Calculated properties

With DFT (r2SCAN), we obtain for orthorhombic Mg2Cd2SSe2Te [Amm2] an isotropic aggregate VS of 1.925 km/s and an elastic Debye temperature θD of 211.6 K.
With PET-OMat-S (machine-learned potential), we obtain for rhombohedral ordered Mg0.5Zn0.5Se [R3m] (remark: without LO-TO splitting) an ω_max(Γ) of 282 1/cm.